Simulation summary

Calculations on VTi3Hf2N6 (Cm) with WC yield a calculated band gap of 0.00 eV.